Simulation summary

Task: estimate the r2SCAN result for Zr2As (I4/mmm, No. 139) (uniaxially strained by +2% along [001], zero transverse strain).
Answer: density of states within about 0.2 eV of the Fermi level 0.563 states/eV per atom, energy relative to the unstrained cell 5.612 meV/atom and uniaxial stress, positive in tension 4.436 GPa

Q: What does optB86b-vdW give for Al3CuTi4 (P4/mmm, No. 123)?
A: The formation energy is -0.34 eV per atom.

Task: estimate the PBEsol result for WVN (P2/m).
Answer: volume 11.0 Å³ per atom

Task: estimate the HSE06 result for InTi3 (P4/mmm, No. 123).
Answer: density of states within about 0.2 eV of the Fermi level 0.693 states/eV per atom and mean Fermi velocity 4.149 10⁵ m/s

Task: estimate the optB88-vdW result for PtGeS2Se (C2/m).
Answer: hole mass (harmonic mean over directions) 1.027 m_e

Task: estimate the r2SCAN result for InS (Pnnm) (+0.5% biaxial strain in the (100) plane).
Answer: energy relative to the unstrained cell 0.240 meV/atom and mean in-plane stress, positive in tension 0.278 GPa

Task: estimate the PBEsol+DMFT result for SnPtRuSc (I-4m2, No. 119).
Answer: largest lasting moment of a d shell in the paramagnet 0.053 μB, largest instantaneous moment of a d shell 1.426 μB and mass enhancement of the quasiparticles 1.079

Task: estimate the PBEsol result for Ru3ScC (Pm-3m, No. 221).
Answer: formation energy -0.29 eV per atom

Q: What does LDA give for ordered InP0.875As0.125 (P3m1, No. 156) (remark: doubtful: the gap is so narrow that the bands may be crossed or inverted)?
A: The computed smallest direct gap is 0.127 eV.

Task: estimate the HSE06 result for MgCdZnTe3 (P2).
Answer: lattice constant a 4.385 Å, lattice constant b 10.21 Å, lattice constant c 4.396 Å, density 5.569 g/cm³, mean distance to the nearest neighbour 2.766 Å and mean distance from Cd to its 4 nearest neighbours 2.861 Å

Q: What does r2SCAN give for Ag2CsF3 (Immm, No. 71) (remark: without LO-TO splitting)?
A: The highest zone-center phonon is 308 cm⁻¹.

Task: estimate the PET-OMAD-S (machine-learned potential) result for TiCu4Te4 (I-42m, No. 121).
Answer: elastic constant C44 27.71 GPa, highest zone-centre vibration of the computed cell 273.3 cm⁻¹, Poisson's ratio (Hill average) 0.322, longitudinal speed of sound in a polycrystal 3.749 km/s, transverse speed of sound in a polycrystal 1.922 km/s and elastic Debye temperature 224.8 K

Q: What does SevenNet-l3i5 (machine-learned potential) give for Mg2CdSeTe2 (C222, No. 21)?
A: The lowest optical phonon at the zone centre (negative if imaginary) is 29.89 cm⁻¹.

Q: What does PBEsol give for brookite TiO2 (uniaxial strain ε = +1.6% along [001])?
A: The energy relative to the unstrained cell is 1.743 meV/atom and the uniaxial stress, positive in tension is 3.283 GPa.

Q: What does PET-OMat-S (machine-learned potential) give for AgPd (Pmmn, No. 59)?
A: The formation energy is -0.05 eV per atom.

Task: estimate the HSE06 result for InFe2Nb (Fm-3m, No. 225) ((110) biaxial strain, ε = -1%).
Answer: computed smallest direct gap 1.606 eV, energy relative to the unstrained cell 4.042 meV/atom and mean in-plane stress, positive in tension -4.735 GPa